Compound	Space group	Theory	Remark	Result
yttrium copper sulfide (YCuS2)	P2_12_12_1, #19	HSE06	-	calculated smallest valence-to-conduction band separation at the same k-point 2.33 eV
VWMn2 intermetallic	Fm-3m, #225	PBE	-	net spin moment 0.00 μB/atom
Ac2 F4 Se1	R-3m, #166	r2SCAN	-	r2SCAN-calculated ε_inf 3.72
gadolinium gold antimonide (GdAuSb)	P6_3/mmc, #194	r2SCAN+rVV10	-	calculated energy band gap 0.00 eV
Y4AsP3	C2/m	r2SCAN	-	net spin moment 0.00 μB/atom
strontium iridium hydride (Sr2IrH5)	P4/nmm, #129	HSE06	-	calculated energy band gap 1.26 eV
cesium mercury bromide (Cs3HgBr5)	Pnma, #62	HSE06	-	calculated energy band gap 3.38 eV
BaRh2PbBi	I4mm	r2SCAN	-	net spin moment 0.13 μB/atom
SrSn2P2	R-3m	r2SCAN+rVV10	-	formation energy per atom -0.62 eV/atom
I1 O1 Ti1	Pmmn, #59	HSE06	-	calculated smallest valence-to-conduction band separation at the same k-point 1.81 eV
Cs2CdSnTe4	I-42m	the RPA on the volume (on PBEsol's orbitals)	-	volume in the random-phase approximation 38.44 Å³/atom
C1 Cl2 K1 O3 Tl3	Pm, #6	r2SCAN+rVV10	-	net spin moment 0.00 μB/atom
cadmium nickel manganese fluoride (CdNi4Mn7F24)	Cmm2, #35	r2SCAN+U	-	calculated energy band gap 2.90 eV
Co1 O1 S1 Sr1	P6_3mc, #186	r2SCAN	-	formation energy per atom -1.82 eV/atom
calcium manganese copper arsenide (Ca2Mn2CuAs3)	P6_3/mmc, #194	r2SCAN	-	atomic volume 20.9 Å³/atom
cobalt chromium oxide (Co2CrO6)	P-31m, #162	r2SCAN	the magnetic order is undecided	maximum local moment m_max 1.56 μ_B; magnetization 0.00 T; absolute value of the spin polarization at E_F 100 %; energy change from FM to the most stable non-FM ordering 1.9 meV per magnetic atom